We ran GGA-PBEsol on Co on the Ni site (CoNi) in NiAl7 [Fm-3m, no. 225] (on 1 of 4 sublattice sites) and found that its ΔE_sub is 0.26 eV.
We ran HSE12s on the (001) facet of Ta2NbMo8 [C2/m, no. 12] (slab thickness = 13.7 Å) (remark: doubtful: it includes the strain energy of another functional's geometry) and found that its surface energy σ is 3.62 J/m2.
We ran LDA on a (10-10) film of Sc3IrGa2Al3 (about 12 Å thick (on the ordered crystal's own axes), with Sn for the outermost Ga) (remark: doubtful: the average over energy may be far from the value at the Fermi level itself, and can even change the other way) and found that its average DOS within approximately ±0.2 eV of the Fermi level is 0.691 states/eV per atom.
We ran HSE06 on Ba on the Sr site (BaSr) (15-fold site) in Sr3Cu4Al2 [C2/m, no. 12] (on 1 of 9 sublattice sites) and found that its ΔE_sub is 0.19 eV.